Simulation summary

crystal & case & method & remark & ¹⁷O C_Q [MHz] & asymmetry parameter η of the electric field gradient tensor \\
\hline
low-density non-crystalline InGaZnO$_4$ (mass density 5.24 g/cm³) & O atom (neighbours Ga at 1.84 Å (which has 4 O), Zn at 1.90 Å (4 O), In at 2.09 Å (5 O); 3.32 Å from the defect) at an O vacancy holding one H (charge -1; as H on metal; the missing O was bonded to 1 In, 1 Ga and 1 Zn; nearest metals Zn at 1.5 Å, Ga at 1.9 Å, In at 2.2 Å, Zn at 2.7 Å and In at 3.1 Å) & LAK on r2SCAN geometries & such values missed their lab check; a learned potential made the glass; metals trap two of the electrons, and in HSE06 such forms are almost never as stable as charge +1 & 4.41 & 0.16 \\